H interstitial near the amorphous Al$_2$O$_3$/amorphous InGaZn$_4$O$_7$ interface, 4.5 Å from interface 1 in a-Al$_2$O$_3$, bonded to 1 O for q = +1 and to 2 Al for q = -1 by r2SCAN (remark: one site in one model; a metastable level in HSE06; the same calculation in HSE06 missed its lab check) → thermodynamic transition level ε(0/-1) relative to the valence band maximum of amorphous InGaZn$_4$O$_7$ 1.04 eV